Relaxed structures from a DFT study of interstitial O near the interface of amorphous Al2O3 on amorphous InGaZn4O7

They can include metastable forms and reference structures, such as a clean host or a free molecule. Learned potentials proposed many of the starting structures, and made any amorphous part.

A periodic cell (Al52Ga11In11O156Zn44), relaxed in r2SCAN:
274
Lattice="11 0 0 0 11 0 0 0 25.5228" pbc="T T T"
O 2.16 0.331 0.057
Al 3.605 1.358 0.077
Zn 3.555 4.405 0.058
Zn 0.529 1.327 0.226
O 5.516 3.926 0.185
O 8.534 7.751 0.166
Al 10.654 4.568 0.368
Zn 2.21 6.971 0.412
Zn 10.488 7.909 0.445
Zn 5.065 8.641 0.382
Ga 6.63 0.501 0.52
O 6.979 9.728 0.582
In 7.532 5.811 0.668
O 3.188 8.842 0.808
Zn 8.602 2.297 1.432
O 5.987 7.2 1.429
O 2.972 5.599 1.459
O 3.954 1.879 1.728
O 10.403 1.552 1.854
O 6.863 1.364 2.127
O 7.75 3.977 2.076
O 0.86 7.601 2.095
In 7.731 8.449 2.12
O 10.832 4.465 2.158
In 5.692 3.199 2.288
Zn 4.447 6.518 2.393
Zn 1.335 5.692 2.6
O 8.672 6.595 2.562
Zn 2.353 8.895 2.656
Zn 10.72 10.887 2.81
O 9.532 9.359 2.95
Ga 3.042 0.95 3.068
O 1.667 10.676 3.058
Zn 0.322 2.766 3.184
O 4.861 4.879 3.336
Zn 10.474 7.682 3.537
In 8.939 4.816 3.644
O 3.789 7.905 3.636
O 6.944 9.582 3.655
O 2.152 2.431 3.817
O 4.4 10.977 3.825
Zn 6.306 0.619 3.854
O 5.481 2.51 4.394
Zn 5.258 8.955 4.45
O 1.944 5.46 4.457
Ga 8.642 10.015 4.601
O 10.194 3.359 4.723
In 3.421 3.841 4.684
O 10.28 0.158 4.798
Zn 5.733 5.755 4.843
O 0.922 8.367 4.849
O 9.954 6.297 5.036
Zn 2.602 7.293 5.089
Zn 1.014 10.314 5.244
O 7.561 5.017 5.28
O 7.668 0.44 5.352
O 6.353 7.388 5.573
Zn 4.312 0.538 5.699
In 0.375 4.817 5.76
O 8.924 8.636 5.79
Zn 9.441 1.577 5.91
Ga 8.128 6.862 5.913
O 4.649 4.662 6.106
O 2.459 0.247 6.174
In 6.459 3.241 6.181
O 5.066 9.764 6.213
In 10.751 7.942 6.607
O 1.854 3.583 6.653
O 3.276 7.726 6.837
Zn 6.655 10.802 6.912
O 5.415 1.464 7.041
Zn 1.544 1.654 7.016
O 8.214 2.471 7.138
Zn 5.371 8.158 7.251
O 0.593 6.164 7.43
O 0.787 9.514 7.428
Zn 2.855 9.606 7.395
O 10.729 1.491 7.581
O 8.763 6.895 7.728
Zn 4.698 5.12 7.987
O 6.266 4.04 8.211
Zn 2.366 6.791 8.226
O 6.777 9.611 8.424
Zn 9.727 2.875 8.528
Ga 2.003 3.834 8.516
O 5.613 6.759 8.536
Zn 4.258 1.184 8.574
Zn 0.076 10.849 8.623
Zn 7.014 2.347 8.781
Zn 7.318 5.626 8.846
O 2.586 2.116 8.88
Zn 10.264 5.725 8.944
O 3.872 10.299 8.918
O 3.133 5.126 9.132
In 8.371 8.508 9.154
O 8.812 4.475 9.328
O 0.418 4.006 9.398
O 9.543 10.146 9.676
O 2.371 7.734 9.848
O 5.713 1.39 9.926
O 8.588 2.046 10.058
Zn 5.716 10.229 10.067
O 10.443 7.159 10.239
O 1.189 10.971 10.241
O 7.546 7.074 10.415
Zn 5.54 7.28 10.393
In 2.866 9.608 10.683
Ga 8.585 0.377 10.804
In 2.169 1.695 10.971
Ga 1.087 7.268 11.046
Ga 8.448 3.681 11.091
Zn 3.483 5.108 11.22
O 4.786 8.843 11.242
O 6.625 3.899 11.329
O 7.204 10.36 11.33
Ga 5.43 2.47 11.379
Zn 0.438 4.393 11.357
Zn 10.807 9.993 11.392
O 3.727 3.184 11.495
Zn 8.995 6.953 11.727
O 3.504 0.31 11.812
O 9.638 4.935 11.816
O 4.955 6.141 11.937
O 1.714 5.771 12.03
O 1.205 8.817 12.031
O 0.745 2.66 12.148
O 9.794 0.426 12.177
O 9.407 8.657 12.639
Zn 6.483 5.294 12.748
O 8.478 2.652 12.874
Zn 4.755 7.847 12.976
Zn 7.757 9.606 13.014
O 5.657 1.619 13.116
Ga 10.204 1.985 13.119
Al 4.139 0.529 13.414
O 8.031 6.226 13.552
Zn 0.02 8.602 13.675
Zn 9.7 5.276 13.764
O 3.019 7.532 13.847
Al 2.014 6.068 13.998
Ga 7.131 2.424 14.099
Zn 1.593 2.692 14.135
Zn 4.324 3.261 14.051
O 6.369 8.345 14.079
O 2.745 4.429 14.201
O 0.224 6.687 14.197
O 3.21 1.663 14.281
O 6.197 4.071 14.311
O 4.239 9.98 14.336
O 0.216 1.252 14.413
O 10.566 3.738 14.384
O 7.226 10.645 14.611
O 1.247 9.627 14.825
Al 7.609 7.313 14.894
Al 2.863 8.909 14.926
Al 5.801 9.766 15.252
Al 0.383 0.002 15.553
O 7.826 1.908 15.752
O 9.042 7.838 15.816
O 1.815 5.987 15.94
Al 8.147 0.198 15.976
Al 5.905 4.787 16.026
O 4.348 5.708 15.996
Al 0.21 6.726 16.025
O 9.729 10.427 15.96
O 4.602 3.267 16.143
Al 10.806 3.78 16.102
Al 2.972 4.462 16.133
O 6.787 6.399 16.119
O 1.53 3.248 16.255
O 5.337 0.207 16.535
O 10.16 5.426 16.584
O 3.156 8.372 16.564
O 6.312 8.912 16.729
O 7.443 4.199 16.94
Al 9.735 8.961 16.963
O 0.919 0.543 17.058
Al 4.857 1.822 17.116
O 0.337 8.187 17.068
O 9.863 2.911 17.245
Al 3.561 6.519 17.42
Al 1.652 1.991 17.534
Al 7.972 2.561 17.508
Al 8.654 5.319 17.559
O 7.729 0.036 17.713
Al 6.493 7.373 17.659
Al 1.935 8.643 17.835
O 3.074 4.756 17.925
O 3.313 1.53 17.955
Al 6.047 10.302 17.965
O 6.19 2.425 18.188
O 5.122 6.508 18.394
O 7.853 6.592 18.488
O 2.459 7.204 18.658
O 9.458 9.437 18.66
O 2.223 10.039 18.836
O 1.113 2.945 18.919
O 4.736 8.951 18.861
O 8.799 1.909 19.079
Al 10.226 3.061 19.11
O 9.206 4.572 19.131
Al 8.931 0.149 19.23
O 6.247 8.85 19.154
Al 3.394 0.31 19.253
O 5.194 0.297 19.331
Al 2.509 4.203 19.474
Al 5.755 3.126 19.733
O 3.955 3.149 20.11
O 6.47 4.735 20.078
O 1.125 5.292 20.079
Al 8.188 5.625 20.15
Al 5.187 5.962 20.073
O 0.7 8.401 20.131
Al 9.979 8.528 20.068
O 10.685 0.245 20.266
Al 1.99 6.965 20.361
Al 1.204 10.127 20.425
O 9.274 7.033 20.468
O 3.56 5.622 20.647
Al 4.842 8.682 20.638
O 7.768 10.823 20.571
O 2.484 0.398 20.794
Al 6.127 0.393 20.901
O 10.55 3.015 20.947
O 3.152 8.385 21.089
O 5.921 2.126 21.186
O 5.752 7.227 21.19
Al 0.571 4.358 21.442
Al 10.745 1.415 21.68
O 9.52 9.196 21.664
O 5.231 10.043 21.651
Al 4.248 2.658 21.855
O 8.372 5.554 22.032
O 2.188 3.761 22.066
O 1.784 6.607 22.178
Al 9.002 7.308 22.202
Al 8.404 10.491 22.237
O 0.938 10.071 22.37
O 9.23 1.136 22.54
Al 3.259 5.347 22.53
Al 2.348 0.319 22.586
O 3.95 1.171 22.787
O 4.694 4.109 22.832
Al 2.898 8.069 22.825
O 1.067 1.612 22.949
O 6.819 0.334 22.98
O 10.769 4.794 22.983
O 7.595 7.957 22.993
Al 5.93 7.247 23.086
O 4.166 6.848 23.199
O 10.405 7.492 23.299
O 7.533 3.388 23.408
Al 8.939 4.582 23.353
Al 10.601 9.315 23.388
Al 5.037 10.592 23.397
O 3.224 9.866 23.542
Al 7.884 1.669 23.556
Al 0.778 6.336 23.691
Al 1.635 3.259 23.798
O 8.942 9.951 23.908
Al 6.024 4.237 24.006
O 2.254 5.086 24.121
O 5.724 8.89 24.092
O 6.515 5.903 24.199
O 1.879 7.871 24.278
Al 7.674 8.892 24.556
O 3.014 2.741 24.785
O 5.033 0.431 25.097
O 0.376 3.152 25.126
O 9.048 4.727 25.139
O 0.267 9.566 25.11
Al 2.093 9.591 25.06
O 8 1.476 25.282
O 0.304 6.138 25.455

A periodic cell (Al52Ga11In11O156Zn44, charge +1, net moment 1 μB), relaxed in r2SCAN:
274
Lattice="11 0 0 0 11 0 0 0 25.5228" pbc="T T T"
O 2.169 0.323 0.093
Al 3.61 1.355 0.085
Zn 3.564 4.402 0.055
Zn 0.534 1.324 0.209
O 5.522 3.925 0.188
O 8.54 7.755 0.177
Al 10.661 4.571 0.373
Zn 2.236 6.95 0.388
Zn 10.501 7.909 0.425
Zn 5.077 8.646 0.384
Ga 6.64 0.507 0.515
O 6.986 9.733 0.591
In 7.537 5.821 0.658
O 3.199 8.832 0.811
Zn 8.611 2.312 1.422
O 6.004 7.208 1.449
O 2.984 5.596 1.468
O 3.966 1.877 1.74
O 10.411 1.56 1.853
O 6.876 1.37 2.126
O 7.757 3.994 2.076
O 0.867 7.605 2.103
In 7.745 8.462 2.124
O 10.837 4.472 2.17
In 5.704 3.203 2.28
Zn 4.458 6.514 2.392
Zn 1.343 5.703 2.597
O 8.701 6.623 2.595
Zn 2.362 8.883 2.642
Zn 10.721 10.894 2.79
O 9.543 9.368 2.97
Ga 3.048 0.95 3.068
O 1.675 10.668 3.081
Zn 0.321 2.77 3.185
O 4.867 4.875 3.349
Zn 10.472 7.668 3.522
In 8.944 4.824 3.644
O 3.804 7.903 3.647
O 6.962 9.603 3.672
Zn 6.32 0.62 3.847
O 2.151 2.422 3.83
O 4.404 10.977 3.846
O 5.504 2.493 4.391
Zn 5.275 8.95 4.436
O 1.95 5.475 4.468
Ga 8.669 10.018 4.612
O 10.189 3.361 4.735
In 3.412 3.851 4.672
O 10.299 0.169 4.802
Zn 5.73 5.764 4.852
O 0.938 8.371 4.86
O 9.951 6.31 5.062
Zn 2.62 7.308 5.102
Zn 1.058 10.327 5.169
O 7.558 5.024 5.28
O 7.699 0.455 5.371
O 6.345 7.391 5.605
Zn 4.313 0.536 5.711
In 0.376 4.827 5.762
O 8.915 8.652 5.827
Zn 9.444 1.579 5.913
Ga 8.13 6.864 5.924
O 4.654 4.641 6.106
O 2.461 0.232 6.191
In 6.461 3.242 6.157
O 5.106 9.772 6.2
In 10.757 7.957 6.597
O 1.846 3.58 6.65
O 3.316 7.755 6.863
Zn 6.676 10.808 6.916
Zn 1.532 1.653 6.997
O 5.421 1.458 7.051
O 8.202 2.474 7.147
Zn 5.375 8.196 7.278
O 0.602 6.18 7.43
Zn 2.792 9.611 7.442
O 0.783 9.493 7.484
O 10.713 1.494 7.571
O 8.739 6.879 7.744
Zn 4.69 5.102 7.98
O 6.282 4.051 8.205
Zn 2.366 6.79 8.226
O 6.726 9.546 8.405
Zn 9.74 2.881 8.547
Ga 1.998 3.826 8.513
O 5.611 6.745 8.521
Zn 4.248 1.185 8.581
Zn 0.059 10.857 8.627
Zn 7.011 2.349 8.78
O 2.567 2.101 8.871
Zn 7.32 5.627 8.854
Zn 10.262 5.733 8.934
O 3.874 10.29 8.929
O 3.132 5.121 9.119
In 8.376 8.496 9.168
O 8.807 4.479 9.331
O 0.407 4.01 9.385
O 9.512 10.161 9.654
O 5.716 1.39 9.92
O 2.368 7.728 9.85
O 8.577 2.05 10.052
Zn 5.691 10.218 10.07
O 10.418 7.171 10.229
O 1.171 10.969 10.245
O 7.525 7.057 10.408
Zn 5.519 7.259 10.392
In 2.846 9.599 10.701
Ga 8.566 0.382 10.799
In 2.162 1.691 10.976
Ga 1.067 7.267 11.038
Ga 8.434 3.678 11.103
Zn 3.464 5.1 11.234
O 4.78 8.83 11.234
O 6.609 3.905 11.314
O 7.197 10.327 11.296
Ga 5.42 2.471 11.38
Zn 0.425 4.388 11.353
Zn 10.785 9.997 11.399
O 3.714 3.178 11.459
Zn 8.977 6.944 11.732
O 3.51 0.303 11.799
O 9.627 4.934 11.811
O 4.944 6.138 11.931
O 1.697 5.77 12.014
O 1.187 8.817 12.022
O 0.728 2.656 12.134
O 9.764 0.428 12.175
O 9.397 8.667 12.612
Zn 6.473 5.289 12.752
O 8.463 2.651 12.863
Zn 4.752 7.84 12.989
Zn 7.744 9.605 13.011
O 5.655 1.613 13.104
Ga 10.193 1.99 13.123
Al 4.138 0.523 13.408
O 8.026 6.229 13.543
Zn 0.002 8.601 13.676
Zn 9.691 5.268 13.768
O 3.008 7.529 13.834
Al 1.998 6.065 13.994
Ga 7.123 2.42 14.101
Zn 1.587 2.688 14.135
Zn 4.322 3.256 14.079
O 6.37 8.346 14.07
O 2.742 4.427 14.183
O 0.203 6.685 14.175
O 3.205 1.661 14.262
O 6.192 4.07 14.309
O 4.234 9.972 14.329
O 0.224 1.232 14.386
O 10.548 3.718 14.376
O 7.219 10.649 14.599
O 1.239 9.616 14.817
Al 7.607 7.313 14.896
Al 2.855 8.9 14.925
Al 5.795 9.771 15.254
Al 0.379 10.996 15.545
O 7.826 1.907 15.746
O 9.056 7.834 15.799
O 1.785 5.977 15.911
Al 8.143 0.196 15.971
Al 5.9 4.787 16.034
O 4.339 5.71 15.992
Al 0.185 6.729 16.01
O 9.723 10.422 15.95
O 4.6 3.266 16.145
Al 10.799 3.776 16.098
Al 2.954 4.474 16.127
O 6.781 6.399 16.115
O 1.525 3.244 16.242
O 5.337 0.204 16.53
O 10.146 5.42 16.565
O 3.152 8.363 16.561
O 6.323 8.912 16.722
O 7.439 4.194 16.941
O 0.916 0.544 17.046
Al 9.733 8.96 16.962
Al 4.857 1.82 17.121
O 0.334 8.182 17.064
O 9.859 2.908 17.242
Al 3.576 6.522 17.432
Al 1.651 1.99 17.528
Al 7.97 2.554 17.51
Al 8.655 5.307 17.562
O 7.73 0.042 17.709
Al 6.502 7.375 17.663
Al 1.931 8.636 17.837
O 3.063 4.765 17.916
O 3.311 1.529 17.951
Al 6.052 10.3 17.964
O 6.189 2.423 18.19
O 5.135 6.497 18.394
O 7.865 6.591 18.481
O 2.467 7.204 18.661
O 9.456 9.437 18.657
O 2.222 10.038 18.829
O 1.114 2.947 18.91
O 4.746 8.937 18.861
O 8.8 1.909 19.082
Al 10.228 3.058 19.112
O 9.213 4.57 19.132
O 6.258 8.844 19.146
Al 8.934 0.149 19.232
Al 3.392 0.31 19.25
O 5.192 0.289 19.325
Al 2.508 4.202 19.466
Al 5.758 3.129 19.736
O 3.955 3.157 20.104
O 6.478 4.736 20.082
O 1.133 5.289 20.083
Al 5.195 5.963 20.081
O 0.702 8.399 20.126
Al 9.979 8.529 20.067
Al 8.196 5.623 20.153
O 10.686 0.242 20.265
Al 1.995 6.964 20.364
Al 1.206 10.124 20.423
O 9.272 7.035 20.47
Al 4.842 8.685 20.642
O 7.767 10.822 20.57
O 3.567 5.628 20.651
O 2.484 0.4 20.791
Al 6.125 0.394 20.895
O 10.561 3.011 20.948
O 3.151 8.391 21.09
O 5.915 2.125 21.185
O 5.756 7.233 21.193
Al 0.581 4.353 21.445
Al 10.749 1.411 21.681
O 9.523 9.196 21.667
O 5.232 10.047 21.652
Al 4.24 2.663 21.854
O 8.382 5.553 22.037
O 2.2 3.757 22.075
O 1.788 6.607 22.181
Al 9.005 7.308 22.205
Al 8.404 10.492 22.238
O 0.943 10.069 22.367
O 9.233 1.135 22.539
Al 3.267 5.351 22.532
Al 2.352 0.319 22.583
O 3.95 1.174 22.789
O 4.698 4.111 22.835
Al 2.899 8.075 22.826
O 6.822 0.336 22.986
O 1.069 1.608 22.959
O 10.781 4.79 22.988
O 7.6 7.954 23.001
Al 5.932 7.252 23.089
O 4.168 6.856 23.204
O 10.408 7.493 23.308
O 7.54 3.391 23.412
Al 8.95 4.579 23.355
Al 10.604 9.319 23.384
Al 5.041 10.601 23.398
O 3.226 9.872 23.549
Al 7.889 1.671 23.553
Al 0.78 6.336 23.689
Al 1.639 3.258 23.802
O 8.945 9.953 23.91
Al 6.03 4.238 24.005
O 2.264 5.09 24.128
O 5.732 8.896 24.098
O 6.512 5.907 24.208
O 1.88 7.876 24.281
Al 7.679 8.895 24.557
O 3.012 2.737 24.798
O 5.04 0.434 25.103
O 0.379 3.154 25.133
O 9.056 4.732 25.144
O 0.272 9.575 25.111
Al 2.1 9.591 25.065
O 8.011 1.481 25.281
O 0.316 6.139 25.461

A periodic cell (Al52Ga11In11O156Zn44, charge -2), relaxed in r2SCAN:
274
Lattice="11 0 0 0 11 0 0 0 25.5228" pbc="T T T"
O 2.174 0.284 0.061
Al 3.614 1.311 0.057
Zn 3.582 4.334 0.076
Zn 0.544 1.3 0.175
O 5.529 3.895 0.196
Zn 2.401 6.83 0.167
O 8.565 7.758 0.195
Al 10.686 4.57 0.34
Zn 5.081 8.637 0.338
Ga 6.627 0.491 0.5
Zn 10.542 7.89 0.462
O 6.988 9.72 0.578
In 7.549 5.829 0.653
O 3.196 8.776 0.759
Zn 8.615 2.288 1.431
O 2.997 5.591 1.448
O 5.992 7.207 1.431
O 3.96 1.851 1.715
O 10.427 1.544 1.835
O 6.865 1.342 2.125
O 7.763 3.963 2.08
O 10.851 4.468 2.134
O 0.799 7.613 2.139
In 7.732 8.455 2.121
In 5.709 3.183 2.285
Zn 4.456 6.522 2.391
Zn 1.336 5.744 2.537
O 8.644 6.594 2.593
Zn 2.332 8.855 2.568
Zn 10.721 10.885 2.798
O 9.518 9.373 2.972
Ga 3.042 0.933 3.053
O 1.673 10.646 3.06
Zn 0.333 2.782 3.155
O 4.866 4.873 3.332
In 8.935 4.811 3.645
Zn 10.449 7.685 3.571
O 3.773 7.909 3.624
O 6.935 9.576 3.667
O 2.157 2.42 3.803
O 4.397 10.977 3.838
Zn 6.305 0.611 3.854
O 5.496 2.505 4.39
O 1.936 5.465 4.427
Zn 5.24 8.953 4.444
Ga 8.639 10.018 4.61
O 10.204 3.365 4.708
In 3.411 3.848 4.666
O 10.285 0.165 4.801
Zn 5.735 5.743 4.844
O 0.901 8.367 4.891
O 9.932 6.295 5.053
Zn 2.586 7.304 5.079
Zn 1.032 10.315 5.196
O 7.556 5.001 5.289
O 7.667 0.44 5.367
O 6.349 7.373 5.584
Zn 4.3 0.525 5.714
In 0.379 4.831 5.748
O 8.915 8.639 5.802
Zn 9.446 1.575 5.925
Ga 8.126 6.855 5.926
O 4.64 4.65 6.103
O 2.445 0.235 6.176
In 6.455 3.23 6.186
O 5.07 9.756 6.212
O 1.843 3.581 6.644
In 10.737 7.963 6.643
O 3.27 7.724 6.833
Zn 6.65 10.793 6.923
O 5.404 1.456 7.048
Zn 1.537 1.647 7.024
O 8.217 2.476 7.148
Zn 5.369 8.155 7.262
O 0.582 6.17 7.425
Zn 2.827 9.595 7.417
O 0.784 9.508 7.483
O 10.721 1.49 7.595
O 8.751 6.899 7.747
Zn 4.687 5.114 7.987
O 6.26 4.04 8.211
Zn 2.357 6.786 8.225
O 6.764 9.592 8.428
Ga 1.995 3.829 8.515
O 5.603 6.752 8.549
Zn 4.256 1.188 8.6
Zn 9.727 2.878 8.555
Zn 0.074 10.857 8.655
Zn 7.017 2.361 8.8
O 2.563 2.103 8.865
Zn 7.306 5.624 8.873
Zn 10.246 5.734 8.944
O 3.86 10.298 8.922
O 3.119 5.128 9.12
In 8.357 8.507 9.207
O 0.397 4.02 9.374
O 8.799 4.477 9.36
O 9.53 10.154 9.674
O 2.342 7.742 9.837
O 5.724 1.388 9.937
O 8.573 2.051 10.078
Zn 5.694 10.214 10.08
O 10.422 7.158 10.247
O 1.177 10.976 10.274
O 7.534 7.058 10.444
Zn 5.526 7.253 10.418
In 2.85 9.602 10.698
Ga 8.555 0.368 10.805
In 2.169 1.697 10.993
Ga 8.439 3.691 11.131
Ga 1.072 7.271 11.053
O 4.767 8.822 11.242
Zn 0.41 4.424 11.345
Zn 3.475 5.097 11.277
O 7.208 10.294 11.315
Ga 5.426 2.478 11.395
O 3.72 3.178 11.402
O 6.616 3.913 11.353
Zn 10.786 9.997 11.438
O 3.542 0.31 11.779
Zn 8.975 6.942 11.78
O 9.62 4.957 11.861
O 1.705 5.771 12.022
O 4.961 6.126 11.965
O 1.196 8.817 12.037
O 0.711 2.687 12.088
O 9.754 0.434 12.172
O 9.412 8.665 12.631
Zn 6.486 5.293 12.817
O 8.489 2.681 12.897
Zn 4.775 7.846 13.006
Zn 7.737 9.579 13.05
O 5.682 1.613 13.108
Ga 10.213 1.997 13.093
Al 4.159 0.525 13.396
O 8.029 6.234 13.636
Zn 0.003 8.585 13.714
Zn 9.703 5.282 13.841
O 3.019 7.524 13.826
Al 2.038 6.052 14.036
Ga 7.15 2.402 14.136
O 6.364 8.336 14.093
O 3.206 1.675 14.201
Zn 1.598 2.723 14.175
Zn 4.364 3.225 14.184
O 2.798 4.426 14.194
O 0.25 6.688 14.235
O 0.29 1.217 14.279
O 4.234 9.982 14.315
O 10.628 3.747 14.416
O 6.213 4.053 14.359
O 7.204 10.643 14.61
O 1.252 9.645 14.795
Al 2.856 8.909 14.901
Al 7.573 7.332 15.002
Al 5.767 9.802 15.309
Al 0.366 0.028 15.495
O 7.877 1.879 15.755
O 1.858 5.948 15.944
O 9.028 7.881 15.853
O 9.726 10.43 15.91
Al 8.113 0.154 16.014
Al 10.875 3.809 16.146
Al 5.967 4.804 16.089
O 4.394 5.688 16.053
Al 0.288 6.734 16.077
O 4.604 3.217 16.212
Al 3.032 4.444 16.201
O 6.807 6.413 16.242
O 1.594 3.262 16.293
O 5.368 0.197 16.534
O 3.159 8.339 16.51
O 10.206 5.455 16.611
O 6.249 8.88 16.725
O 0.826 0.7 16.946
O 7.527 4.19 16.885
O 0.396 8.216 17.042
Al 9.799 8.992 16.966
Al 4.899 1.76 17.232
O 9.899 2.951 17.253
Al 3.588 6.553 17.448
Al 8.025 2.564 17.499
Al 1.703 1.975 17.584
Al 8.681 5.322 17.571
O 7.727 10.985 17.726
Al 6.546 7.518 17.875
Al 2.051 8.719 17.857
O 3.321 1.408 17.974
O 3.133 4.77 17.981
Al 5.921 10.153 18.078
O 6.257 2.509 18.174
O 7.87 6.536 18.545
O 5.07 6.691 18.51
O 2.399 7.2 18.625
O 9.544 9.448 18.671
O 1.788 10.181 18.731
O 4.182 9.449 18.756
O 8.839 1.89 19.047
O 1.147 2.944 18.954
Al 10.253 3.046 19.116
O 9.218 4.545 19.146
Al 3.413 0.006 19.16
Al 8.893 0.126 19.204
O 6.5 8.832 19.205
O 5.301 0.468 19.294
Al 2.558 4.208 19.529
Al 5.791 3.098 19.748
O 3.996 3.123 20.139
O 6.467 4.727 20.079
O 1.142 5.302 20.072
Al 5.196 5.969 20.123
Al 9.986 8.497 20.073
Al 8.193 5.61 20.154
O 10.647 0.282 20.337
Al 2.002 6.995 20.347
O 0.702 8.387 20.262
Al 4.975 8.735 20.293
Al 1.111 10.165 20.395
O 9.339 6.978 20.487
O 7.825 10.905 20.618
O 3.578 5.56 20.665
O 2.546 0.231 20.766
Al 6.155 0.398 20.834
O 10.544 3.036 20.972
O 3.275 8.284 21.006
O 6 2.135 21.237
O 5.79 7.224 21.195
Al 0.565 4.391 21.432
O 5.277 10.028 21.562
Al 10.738 1.44 21.712
O 9.492 9.172 21.667
Al 4.33 2.617 21.852
O 8.354 5.547 22.043
O 2.162 3.79 22.082
O 1.81 6.582 22.168
Al 9.007 7.306 22.194
Al 8.428 10.512 22.248
O 0.919 10.087 22.417
Al 2.375 0.276 22.528
Al 3.27 5.33 22.524
O 9.252 1.162 22.614
Al 2.97 8.063 22.732
O 3.967 1.151 22.775
O 1.109 1.605 22.933
O 4.694 4.075 22.86
O 6.841 0.308 23.039
O 10.768 4.822 22.986
Al 5.939 7.258 23.035
O 7.623 7.918 23.037
O 4.183 6.821 23.222
O 10.402 7.49 23.311
Al 5.07 10.559 23.314
O 7.539 3.396 23.442
Al 8.944 4.587 23.352
Al 10.607 9.307 23.394
O 3.258 9.842 23.496
Al 7.872 1.673 23.57
Al 0.772 6.354 23.651
Al 1.656 3.233 23.774
O 8.965 9.946 23.921
Al 6.029 4.241 24.014
O 5.742 8.887 24.067
O 2.296 5.088 24.152
O 6.505 5.906 24.225
O 1.897 7.881 24.198
Al 7.697 8.883 24.553
O 3.007 2.704 24.793
Al 2.107 9.555 25.004
O 5.037 0.393 25.084
O 0.384 3.138 25.102
O 9.071 4.743 25.142
O 0.284 9.54 25.127
O 8.001 1.482 25.299
O 0.361 6.138 25.446
